DFT results

Zn-decorated Σ19 (116)/[11̄0] STGB in BCC Mo, substituting for Mo, 1.63 solute atoms per nm² by r²SCAN + Landauer transport (remark: this method missed its lab check on pure metals' clean boundaries; may not be converged) => excess specific resistance relative to the clean boundary 0.016 fΩ m², ASR (area-specific resistance) 0.867 fΩ m², R̄ 51.7 %, G/A (Landauer) 0.5961 ×10¹⁵ S/m²
Si at the Σ11 (332)[1-10] symmetric tilt grain boundary in fcc Al, substituting for Al, 0.89 solute atoms per nm² by PBEsol + Landauer transport (remark: the same calculation in r2SCAN missed its lab check on pure metals' clean boundaries; may not be converged) => excess specific resistance relative to the clean boundary -0.001 fΩ m², ASR (area-specific resistance) 0.310 fΩ m², R̄ 31.2 %, G/A (Landauer) 1.008 ×10¹⁵ S/m²
Cu substituting for Co at the Σ3 (112)[1-10] symmetric tilt grain boundary in fluorite CoSi2, 0.96 solute atoms per nm² by PBEsol + Landauer transport (remark: the same calculation in r2SCAN missed its lab check on pure metals' clean boundaries; may not be converged) => excess specific resistance relative to the clean boundary -0.010 fΩ m², ASR (area-specific resistance) 1.59 fΩ m², R̄ 56.5 %, G/A (Landauer) 0.3556 ×10¹⁵ S/m²
H at the Σ9 symmetric tilt GB in fcc Rh with boundary plane (114) and tilt axis [11̄0], interstitial, 0.82 solute atoms per nm² by r²SCAN + Landauer transport (remark: this method missed its lab check on pure metals' clean boundaries; may not be converged) => excess specific resistance relative to the clean boundary 0.005 fΩ m², ASR (area-specific resistance) 0.414 fΩ m², R̄ 49.6 %, G/A (Landauer) 1.197 ×10¹⁵ S/m²